[r2SCAN] Sc2PdAg (Fm-3m): lattice parameter a = 6.705 Å
[PBEsol] rock-salt InAs (Fm-3m): lattice parameter a = 5.656 Å